Calculated properties

Q: What does r2SCAN with half a core hole give for an O atom (neighbours Zn at 1.94 Å (which has 4 O), Zn at 1.94 Å (4 O), In at 2.06 Å (5 O)) in amorphous indium-zinc oxide (1:5 In:Zn) (non-defective cell, melt-quench realization 6, spectrum broadened by 1 eV, photon energies calibrated using the experimental ZnO peak) (remark: not checked against measurements; a learned potential made the glass)?
A: The σ_abs at the only O K-edge peak is 1.18 Mb.